DFT results

- Ge2Ga2Bi2SeS (Pm): vdW-DF-cx (remark: doubtful: it includes the strain energy of another functional's geometry) alloy formation enthalpy from the P3m1 parent compounds GeGaBiSe and GeGaBiS -1.003 meV atom⁻¹
- RbIn$_4$ (I4/mmm), neutral antisite In on the Rb sublattice, 25-atom supercell, In-rich conditions: HSE (remark: doubtful: it includes the strain energy of another functional's geometry) defect formation energy 0.4 eV
- Fe$_3$Al$_2$Si$_3$ (P$\bar{1}$), Nb replacing Al (15-fold site), 1 out of 8: GGA-PBEsol net spin magnetisation per cell 1.934 Bohr magnetons, largest local magnetic moment (spin contribution) 0.280 Bohr magnetons
- RhNi$_4$ (I4/mmm), (110) surface, 3.6 Å slab: HSE computed bandgap 0.0 eV
- MoSi2-type Ti$_2$Pd, Rh replacing Ti, 1 out of 18: HSE energy of substitution -0.3 eV
- GeSi$_3$C$_3$Sn (Pm): MS2 density of states within about 0.4 eV of the Fermi energy 0.066 states/eV per atom
- NiPSe3 (C2/m), Ge substituting for P, 1 in 6: vdW-DF-cx (remark: not the ground state; doubtful: the moment doesn't fit the electron count, so bands are partly filled on this k-mesh) net spin magnetisation per cell 8.235 Bohr magnetons, largest local magnetic moment (spin contribution) 0.894 Bohr magnetons
- YSn$_3$, (111)-oriented slab, ~11 Å thick, outermost Sn replaced by Pd: AM05 computed bandgap 0.0 eV